First-principles data

At the harmonic transition-state theory on optB88-vdW//rev-vdW-DF2 level, W(CO)5(ads) → W(CO)4(ads) + CO(ads) on W(110) (remark: the same calculation in rev-vdW-DF2 missed its lab check on barriers) shows a 200 °C forward rate constant, log10(k/s⁻¹) of 10.7, a 300 °C forward rate constant, log10(k/s⁻¹) of 11.0, a 400 °C forward rate constant, log10(k/s⁻¹) of 11.3 and a base-10 logarithm of the per-site reverse rate constant in s⁻¹ at 300 °C and unit coverages of 10.7.
At the transition-state theory on rev-vdW-DF2//r²SCAN+rVV10 level, the reaction [C2H2N3]H* + HfCl4 → [C2H2N3]HfCl3* + HCl at a full inhibitor layer of 1,2,4-triazole (bound by triazole → C2H3N3*; 3.8 per nm²) on clean Ru(0001) surface (1.57 nm² cell, gas at 10 Pa) (remark: not checked against measurements; from a constrained structure, not a true saddle; the true top may be higher; with estimated vibrations) shows an activation energy for reaction out of the adsorbed state from the Arrhenius equation at 250 °C of 1.59 eV, a decadic logarithm of the rate coefficient in s⁻¹ for reaction out of the adsorbed state at 250 °C of -2.2 and a log10 of the reaction probability at 250 °C of -0.1.
At the rev-vdW-DF2 level, an antiparallel bilayer of WSi2N4 sliding from AbBcBbA BaAcAaB to AbBcBbA CbBaBbC stacking (sites lettered from the bottom, anions in capitals) (remark: not checked against measurements; sensitive to the choice of valence shells) shows an interlayer binding energy (in AbBcBbA BaAcAaB stacking) of 25.94 meV/Å², a sliding barrier (out of AbBcBbA BaAcAaB stacking) of 39.68 meV per unit cell, a sliding barrier per area (out of AbBcBbA BaAcAaB stacking) of 5.415 meV/Å², a sliding barrier (out of AbBcBbA CbBaBbC stacking) of 0.54 meV per unit cell and a peak interlayer shear stress (out of AbBcBbA BaAcAaB stacking) of 1118 MPa.
At the DFT (PBEsol) level, Ni on Sc's site in L12 Al3Sc [Pm-3m] (remark: not checked against measurements) shows a change in defect formation energy at -1.5% volumetric strain under hydrostatic deformation of -42 meV, a change in defect formation energy at +1.5% volumetric strain under hydrostatic deformation of 37 meV, a formation energy shift under -2% in-plane biaxial strain on (001), energetically preferred orientation of -209 meV, a formation energy shift under +2% in-plane biaxial strain on (001), energetically preferred orientation of 3 meV, a formation energy at -1% strain under [100] uniaxial stress relative to the unstrained crystal, energetically most favourable orientation of -40 meV and a formation energy at +1% strain under [100] uniaxial stress relative to the unstrained crystal, energetically most favourable orientation of -26 meV.
At the r²SCAN+rVV10 level, the reaction Si-O + H2O → Si-OH + H-O of one molecule with one Si-O bond in Zn2SiO4 with an amorphous structure (at one 1.66 Å bond picked as typical, with the attacked Si bonded to 4 O, and the leaving O to 2 Si and 1 Zn at angles of 120° and 121° to the bond, with the molecule beside it, before it reacts) (remark: a learned potential made the glass; other bonds change too) shows a Si···O separation of the attacked centre and the leaving atom of 1.65 Å, a r(Si_attacked–O_molecule) of 3.73 Å, a separation of the migrating hydrogen from the molecule-derived oxygen of 0.98 Å and a leaving O–transferred H separation of 2.82 Å.
According to ωB97M-V//ωB97X-D3(BJ), gaseous InH3(CO) (name: carbonyltrihydridoindium) has a H 1s contribution to the orbital from which the electron is removed in vertical ionisation of 67 %, an In 5p contribution to the orbital from which the electron is removed in vertical ionisation of 28 %, a vacated-MO fraction outside the free atoms' occupied AO shells (vertical ionization) of 4 % and an RMS radius of the vertically ionized orbital of 1.8 Å.
According to r²SCAN+rVV10//rev-vdW-DF2, CHCC(ads) → CH(ads) + C2(ads) on Mo(110) (remark: not checked against measurements) has a reaction energy for separately adsorbed reactants and products of -0.97 eV.
At the r²SCAN+rVV10 level, the reaction N-H* + ZrCp(NMe2)3 → N-Zr(NMe2)3* + CpH (ZrCp(NMe2)3 = (cyclopentadienyl)tris(dimethylamido)zirconium) on amorphous Si3N4 with 4.3 NH2 and 4.3 NH per nm² (1.16 nm² cell) (remark: one patch of a glass that a learned potential made; the slab has a lower form) shows a d_TS(H–C) of the bond formed in the reaction of 1.36 Å, a d_TS(Zr–N) of the bond formed in the reaction of 2.50 Å, a d_TS(N–H) of the bond cleaved in the reaction of 1.42 Å and a lower bound on the imaginary frequency along the reaction coordinate at the transition state of 1180 cm^-1.
At the HSE06//r²SCAN+rVV10 level, hydroxylated monoclinic ZrO2(-111), with 4.5 bridging OH per nm², after replacing 1.5 OH per nm² by Br (1.33 nm² cell) shows a VBM of the upper half of the slab vs. vacuum of -7.40 eV and an E_CBM − E_vac for the slab's top half of -2.47 eV.
At the r²SCAN+rVV10 level, a 4-atom Ta cluster on bare GaN(10-10) (remark: this method missed its lab check; reactions weren't searched for, so a lower one may exist) shows an energy of the surface-bond-breaking configuration relative to the lowest-energy intact configuration of -1.93 eV.
At the ωB97M-V//r²SCAN+rVV10 level, ethanol adsorbed on amorphous HfO2 with 6.7 OH per 100 Å² of surface (1.19 nm² cell) (remark: not checked against measurements; one patch of a glass that a learned potential made) shows an energy change on adsorption of the intact molecule (negative if bound) of -1.21 eV.
At the ωB97M-V//r²SCAN+rVV10 level, bis(ethylcyclopentadienyl)ruthenium adsorbed on a full inhibitor layer of trimethoxy(propyl)silane (bound by Si(nPr)(OMe)3 + H* → SiC5H13O2* + CH4O; 1.6 per nm²), less one molecule per cell, on amorphous Ta2O5 with 4.7 OH per 100 Å² of surface (1.27 nm² cell) (remark: not checked against measurements; one patch of a glass that a learned potential made; the slab has a lower form) shows an energy change on adsorption of the intact molecule (negative if bound) of -1.20 eV.
At the detailed balance with unit sticking on optB88-vdW//rev-vdW-DF2 level, Cl atom adsorbed on the Al/Ir-terminated (110) surface of IrAl (remark: the same calculation in rev-vdW-DF2 missed its lab check on binding energies) shows a log10 of the rate constant for desorption in s⁻¹ at 200 °C of -20.2, a log10 of the rate constant for desorption in s⁻¹ at 300 °C of -14.3 and a log10 of the rate constant for desorption in s⁻¹ at 400 °C of -10.1.
According to r²SCAN ΔSCF, substitutional Se adjacent to substitutional Sn in c-Si (charge +2, atom: Si with 3 Si at 2.34 to 2.36 Å and 1 Se at 2.48 Å, 2.5 Å from the defect) (remark: such values missed their lab check; one k-point can split like atoms by about 0.3 eV; the frozen core may make Si's shifts 10 to 20% too large; less sure, as charge may have moved towards the hole) has a change in silicon 2p binding energy from its perfect-crystal value of 1.41 eV and a final-state contribution to the Si 2p core-level shift relative to the perfect crystal of -0.07 eV.
According to DD-RSH-CAM + a hydrogenic model with r²SCAN's band mass, Na at an interstitial site in zincblende InAs [F-43m, no. 216] (remark: a lower state may be missing; spin-orbit coupling matters here, and is left out; this method missed its lab check) has a (+/0) CTL above the VBM of 0.53 eV and a donor ionization energy (+/0) of 0.00 eV.
According to PBEsol ΔSCF on r²SCAN+rVV10 geometries, an N atom (in a molecule with no bond to the surface; bonded to 2 C; accepting an H bond from O) of intact adsorbed pyridine on α-cristobalite SiO2(101) with 4.9 single silanols per nm² (coverage 0.61 per nm²) (remark: not checked against measurements) has a core-level N 1s binding-energy shift (relative to N bonded to 2 C in gaseous pyridine) of 0.44 eV.
According to CCSD(T)//PBE0-D3(BJ), the gas-phase reaction ScEt3 + H2O → ScEt2(OH) + C2H6 (remark: not checked against measurements; the reactants first form a complex; the barrier from the reactants' complex may be much higher) has an enthalpy of activation at 298 K (one step, relative to separated reactants) of -78.4 kJ/mol.
At the HSE06 ΔSCF on r²SCAN+rVV10 geometries level, an N atom (in C6H6N; bonded to H and C, and to Ti of the surface) of the adsorbed product of the step OH* + aniline → NHPh* + H2O on hydroxyl-covered anatase TiO2(001) with a terminal OH density of 4.7 × 10¹⁴ cm⁻² (coverage 0.78 per nm²) (remark: the real surface's full reconstruction is left out; the product may have lower forms) shows a N 1s BE (vs. E_vac of the adsorbate-free surface, one-point calibration to experiment) of 403.04 eV.
According to hybrid DFT (HSE06), H at an interstitial site adjacent to H at an interstitial site in A-type La2O3 (charge -1, spin 1/2, about C2 symmetry, nucleus: H with 6 O at 2.46 to 2.47 Å and 6 La at 2.71 to 2.77 Å, part of the defect and with the most spin) (remark: this charge is never the stable one) has an A_iso(¹H) of 1163 MHz, a ¹H dipolar hyperfine coupling T (A∥ = a_iso + 2T) of 2.34 MHz, an integrated spin magnetization in the atom's Voronoi volume of 0.657 electrons and a spin-up minus spin-down s occupation in the atom's PAW sphere of 0.311 electrons.
At the r²SCAN + spin-orbit coupling level, LaPd2Si2 [I4/mmm, no. 139] (remark: not checked against measurements) shows a square of the intraband plasma energy along the a axis of 20.2 eV² and a (ħω_p,c)² of 39.8 eV².
According to r²SCAN+rVV10, H2O bound to hydroxylated bixbyite-phase In2O3(111), areal density of bridging OH 3.4/nm² (coverage 0.56 per nm², intact) has a net atoms-in-molecules (Bader) charge on the adsorbate of 0.01 e and a change in vacuum level on adsorption of -0.04 eV.
According to ωB97M-V//ωB97X-D3(BJ), gaseous GeH3Ph (name: phenylgermane) has a C 2p contribution to the orbital from which the electron is removed in vertical ionisation of 94 %, a H 1s contribution to the orbital from which the electron is removed in vertical ionisation of 4 % and an RMS radius of the vertically ionized orbital of 2.0 Å.
According to optB88-vdW//rev-vdW-DF2, the surface reaction SiIOC(CH3)(CHC(CH3)(O))(ads) → acac(ads) + SiI(ads) on IrSi(011) with Si termination (lattice parameters b < a < c) (acac: acetylacetonate) (remark: the same calculation in rev-vdW-DF2 missed its lab check; a much lower path may exist) has a forward barrier E_a,fwd, referenced to the adsorbed reactant of 1.20 eV.
At the ωB97M-V//ωB97X-D3(BJ) level, gaseous ScCl2⁻ (anion of: scandium dichloride) shows a spin multiplicity of the ground state of 1.